Calculated properties

Crystal & Space group & System & Theory & E$_{surf}$ [J m-2] \\
\hline
D023 hafnium trialuminide(100) slab & - & 7.9 Å film & MACE-MPA-0 (machine-learned potential) & 1.62 \\
Pb$_{6}$S$_{5}$Se(100) slab & #12 & 19.2 Å film & PET-OMat-S (machine-learned potential) & 0.34 \\
MnSb (manganese antimonide) & #194 & (11$\bar{2}$0) surface plane, 4.0 Å film & PBEsol & 0.94 \\
rocksalt titanium nitride(110) slab & #225 & 17.8 Å film & MEAM (force field) & 2.46 \\